According to HSE06, the Ni(Hf) defect in monoclinic hafnium oxide [P2₁/c, monoclinic] (total magnetic moment 2 μB for q = -2 and 1 μB for q = -3) (remark: such energies were too low in their lab check) has an E_opt (vertical), electron photoionization to the conduction band from charge -3 of 1.95 eV.
According to HISS, a vacancy of O next to interstitial H in β-Ga2O3 [C2/m] (on the O site with 3 Ga neighbours at a mean 1.91 Å, net spin 1 μB at charge +2 and 0 μB at charge +1, in a metastable form at charge +2) (remark: one charge is never the lowest (negative U); the pair isn't bound at some charges; the host also self-traps holes; such values missed their lab check) has an E_opt (vertical), hole photoionization to the valence band from charge +2 of 2.05 eV.
At the HISS level, the Re(Si) defect in quartz (silica) [P3₂21, trigonal] (μ_tot(q = -1) = 4 μB, μ_tot(q = -2) = 3 μB, q = -1 in a metastable atomic configuration) (remark: such values missed their lab check) shows an E_opt (vertical), electron photoionization to the conduction band from charge -2 of 5.33 eV and a vertical luminescence energy for valence-band hole capture, initial defect charge -2 of 3.65 eV.
At the HISS level, the Ta(Si) defect in 4H-silicon carbide (Si(k) site, total magnetization 1 μ_B (q = 0) and 2 μ_B (q = -1)) (remark: such values missed their lab check) shows an E_opt (vertical), electron photoionization to the conduction band from charge -1 of 0.57 eV and a vertical luminescence energy for valence-band hole capture, initial defect charge -1 of 3.11 eV.
According to r2SCAN, the Ca(Zr) defect in monoclinic zirconia [P2₁/c, monoclinic] (total magnetic moment 1 μB for q = -1 and 0 μB for q = -2) (remark: one charge is never the lowest (negative U); the host also self-traps holes; such energies were too low in their lab check) has an E_opt (vertical), hole photoionization to the valence band from charge -1 of 1.16 eV.
At the HISS level, the Mn(Ga) defect in IGZO [P2/m, monoclinic] (cation-ordered structure, total magnetic moment 4 μB for q = 0 and 5 μB for q = -1) (remark: such values missed their lab check) shows an E_opt (vertical), electron photoionization to the conduction band from charge -1 of 2.49 eV and a vertical luminescence energy for valence-band hole capture, initial defect charge -1 of 1.55 eV.